According to r2SCAN+rVV10//rev-vdW-DF2, the reaction Al(CH3)2Cl* → Al(CH3)Cl* + CH3* on Al/Rh-terminated RhAl(110) precovered with 11.9 F per nm² (1.01 nm² cell) (remark: the same calculation in rev-vdW-DF2 missed its lab check on clean surfaces' barriers; the layer has a lower arrangement that the search missed; the saddle has no imaginary mode on a rigid slab; the surface itself rearranges; the layer rearranges into a higher form than its reference, and a lower one may exist; may include a further rebuilding of the surface; it binds differently on the clean surface) has a change in apparent activation energy relative to the clean surface, both measured from the gas phase of -0.17 eV.
At the HSE06//r2SCAN+rVV10 level, the reaction Br(g) → Br(surface) on Br/GaAs(110) with 11.8 Br atoms nm⁻² adsorbed on the originally clean surface (1.35 nm² cell) (remark: r2SCAN+rVV10 missed its lab check on metals; a rebuilt layer, which a real surface needn't reach) shows a mean energy of reaction for building up this coverage from zero of -2.29 eV.
According to optB88-vdW on rev-vdW-DF2 geometries, an ordered monolayer of the phosphonic acid C12H24F3O3P (R-PO(OH)2 → RPO3H* + ½ H2, R = 12,12,12-trifluorododecyl) on bare Co(0001) surface (remark: this kind of calculation missed its lab check) has a coverage Γ of lowest E per molecule (tested at 3.17, 3.81 and 4.76) of 4.76 molecules/nm².
According to ωB97M-V/C-PCM//B3LYP-D4 with no outer waters and a literature proton hydration energy, the aqueous half-reaction [Te(OH)6] + 2 e⁻ ⇌ [TeO3]²⁻ + 3 H2O (remark: the same calculation in ωB97M-V/SMD missed its lab check) has a standard redox potential (vs. SHE) of 0.01 V.